With GGA-PBEsol, we obtain for ordered Hf₀.₅Ti₀.₅O₂ [I4₁md] (+3.6% uniaxial strain along [001], other dimensions held) a wavenumber of the lowest-lying optical phonon at the Brillouin zone centre (negative if imaginary) of -130.8 cm-1.

Calculations on Ca₄OS₃ [Pmn2₁] (+1.2% shear strain between [100] and [010]) with PET-MAD-S 1.6 (machine-learned potential) yield a wavenumber of the lowest-lying optical phonon at the Brillouin zone centre (negative if imaginary) of 50.65 cm-1.

With HSE06, we obtain for YZrIr₂Al [I4̄m2] a wavenumber of the lowest-lying optical phonon at the Brillouin zone centre (negative if imaginary) of 87.37 cm-1.

With GGA-PBEsol, we obtain for Bi2WO6 [Aea2] (at 2 GPa) a wavenumber of the lowest-lying optical phonon at the Brillouin zone centre (negative if imaginary) of -70.87 cm-1, a ⟨ε∞⟩ of 6.518 and a n∞ (orientational average) of 2.553.

With GGA-PBEsol, we obtain for rhombohedral BaTiO₃ (+3% biaxial strain in the (10-10) plane) a wavenumber of the lowest-lying optical phonon at the Brillouin zone centre (negative if imaginary) of 141.7 cm-1.

With r²SCAN, we obtain for Cd2SrWO6 [C2/m] (remark: doubtful: two programs disagree under PBEsol) a wavenumber of the lowest-lying optical phonon at the Brillouin zone centre (negative if imaginary) of 33.90 cm-1.

With GGA-PBEsol, we obtain for Ta₂Ru₃VN₆ [P6̄m2] a wavenumber of the lowest-lying optical phonon at the Brillouin zone centre (negative if imaginary) of -198.6 cm-1.

Calculations on Cs₂PtI₂Br₂ [Pmm2] with SevenNet-0 (machine-learned potential) yield a wavenumber of the lowest-lying optical phonon at the Brillouin zone centre (negative if imaginary) of 28.42 cm-1.